Task: estimate the DFT-HSE06 result for Ti2La2SiO9 in C2/m, No. 12.
Answer: calculated widest gap in the density of states around E_F 4.244 eV and calculated electronic gap between occupied and empty levels 4.244 eV

Task: estimate the DFT-PBEsol result for an Al8Si(101) slab in I4/mmm, No. 139 (thickness t = 3.6 Å) (remark: doubtful).
Answer: average DOS within approximately ±0.2 eV of the Fermi level 0.649 states/eV per atom

Q: What does DFT (LDA) give for a 2D sheet of TiHf3S2Se6 in C2, No. 5 (number of layers: 2)?
A: The EA is 5.60 eV.

Task: estimate the DFT-r2SCAN result for ZnCd4SeTe4 in Cm, No. 8.
Answer: lattice parameter a 14.94 angstrom, unit cell dimension b 4.509 angstrom and unit cell dimension c 11.04 angstrom

Task: estimate the PET-OMat-S (machine-learned potential) result for Sn substituting for Zn in ZnSiO3 in Ibam, No. 72 (site fraction 1/8).
Answer: energy of substitution 1.48 eV

Task: estimate the DFT (LDA) result for Ti substituting for Cr in Cr3Zr2Si in P63/mmc, No. 194 (site fraction 1/18) (remark: doubtful: it includes the strain energy of another functional's geometry).
Answer: energy of substitution 0.33 eV

Task: estimate the HSEsol result for a KHO(010) slab in P21/c, No. 14 (thickness t = 3.9 Å).
Answer: ionization potential 5.24 eV

Task: estimate the DFT-PBEsol result for a VSrO3(010) slab in P21/m, No. 11 (thickness t = 4.0 Å).
Answer: EA 2.15 eV

Q: What does DFT-HSE06 give for the (11-20) surface of Sr2NH in R-3m (13.2 Å film)?
A: The calculated VBM–CBM gap is 1.62 eV.

Q: What does DFT-PBEsol give for Co8Pt in I4/mmm, No. 139?
A: The average DOS within approximately ±0.4 eV of the Fermi level is 1.131 states/eV per atom, the spin polarisation in the vicinity of the Fermi level is -57.22 % and the maximum spin magnetic moment on a single atom is 1.654 Bohr magnetons.

Task: estimate the DFT-r2SCAN result for Sb substituting for Ni in L12 FeNi3 in Pm-3m, No. 221 (site fraction 1/24).
Answer: lattice parameter a 3.548 angstrom, mean distance between the dopant and its 12 nearest neighbours 2.594 angstrom and relative change in volume per atom 2.947 %

Q: What does DFT-HSE06 give for RbK2OsO4 in I-4m2 (remark: doubtful: the run may have ended in a false, metastable or unconverged electronic or spin state)?
A: The calculated VBM–CBM gap is 0.00 eV.

Task: estimate the v2-sregTM result for an Ag4Si(001) slab in P-421c, No. 114 (thickness t = 8.6 Å).
Answer: average DOS within approximately ±0.2 eV of the Fermi level 0.348 states/eV per atom

Task: estimate the r2SCAN+rVV10 result for Ni6SiS2 in I4mm, No. 107.
Answer: average DOS within approximately ±0.2 eV of the Fermi level 0.564 states/eV per atom

Q: What does r2SCAN+SOC give for the (101) surface of TiNb2Ru3 in P4/mmm (11.6 Å film) (remark: doubtful: it includes the strain energy of another functional's geometry)?
A: The surface energy γ is 2.58 J/m^2.

Q: What does DFT-HSE06 give for an IrRu5Ti6(001) slab in Immm, No. 71 (thickness t = 19.4 Å)?
A: The average DOS within approximately ±0.2 eV of the Fermi level is 0.381 states/eV per atom.

Task: estimate the DFT-r2SCAN result for the (111) surface of Rh3Ga in Pm-3m (10.9 Å film).
Answer: average DOS within approximately ±0.2 eV of the Fermi level 1.188 states/eV per atom

Q: What does DFT-r2SCAN give for Sb substituting for Te (site 1 of 2) in Cd2Mg2SeTe3 in Pmm2, No. 25 (site fraction 1/12)?
A: The lattice parameter a is 4.507 angstrom, the unit cell dimension b is 9.018 angstrom, the unit cell dimension c is 6.415 angstrom, the mean distance between the dopant and its 4 nearest neighbours is 2.770 angstrom and the relative change in volume per atom is 0.017 %.

Task: estimate the MS0 result for a Tl3SeF(010) slab in P21/m, No. 11 (thickness t = 8.4 Å) (remark: doubtful: it includes the strain energy of another functional's geometry).
Answer: surface energy γ 0.14 J/m^2

Task: estimate the DFT-r2SCAN result for AuAg7Ge2Sb in Cm, No. 8.
Answer: atomic volume 18.2 Å³ per atom

Task: estimate the DFT-PBEsol result for Ta substituting for Re in double perovskite ReCoBa2O6 (site fraction 1/4) (remark: not the ground state).
Answer: net magnetic moment of the simulation cell (spin only) 10 Bohr magnetons and maximum spin magnetic moment on a single atom 2.478 Bohr magnetons

Q: What does r2SCAN+D3(BJ) give for a neutral O vacancy in CuSr2O2Cl2 in I4/mmm, No. 139 (pure-element reservoirs, 35-atom supercell)?
A: The formation enthalpy is 3.11 eV.

Q: What does r2SCAN+rVV10 give for Mo substituting for Si in eulytine (Bi4Si3O12) (site fraction 1/6)?
A: The energy of substitution is 5.24 eV.

Q: What does SCAN+rVV10 give for a PbO2(100) slab in Pnnm, No. 58 (thickness t = 12.5 Å)?
A: The EA is 7.61 eV.

Task: estimate the DFT-PBEsol result for Sr2CaIn2As4 in C2/m.
Answer: atomic volume 27.3 Å³ per atom

Q: What does DFT-r2SCAN give for Al4CoRh5 in P4/mmm, No. 123?
A: The formation enthalpy is -0.93 eV/atom.

Task: estimate the DFT (LDA) result for Pt substituting for Au in AuPO4 in C2/c (1 in 6) (remark: doubtful).
Answer: calculated widest gap in the density of states around E_F 1.051 eV

Task: estimate the HSEsol result for a (0001)-oriented film of Ga2Mn2Si (≈10-Å-thick layer with the outermost Ga substituted by Pb, indices in the ordered crystal's lattice basis).
Answer: net magnetic moment μ 1.24 μ_B/atom

Q: What does AM05 give for Pb substituting for Al in Al2CuIr in Fm-3m, No. 225 (site fraction 1/16) (remark: doubtful: it includes the strain energy of another functional's geometry)?
A: The energy of substitution is 3.22 eV.

Task: estimate the DFT-PBEsol result for Pd2PtHf in I4/mmm, No. 139.
Answer: average DOS within approximately ±0.2 eV of the Fermi level 0.406 states/eV per atom, avg. Fermi velocity v_F 4.405 10⁵ m/s, Voigt–Reuss–Hill shear modulus 89.85 GPa, E_Hill 236.6 GPa, C11 292.8 GPa and C12 182.6 GPa

Q: What does DFT-r2SCAN give for the (010) surface of V3Cu in Cmmm (3.9 Å film)?
A: The average DOS within approximately ±0.2 eV of the Fermi level is 1.151 states/eV per atom.

Task: estimate the DFT-PBEsol result for a SnRu5Ti4(110) slab in P4/mmm, No. 123 (thickness t = 6.5 Å).
Answer: average DOS within approximately ±0.2 eV of the Fermi level 0.782 states/eV per atom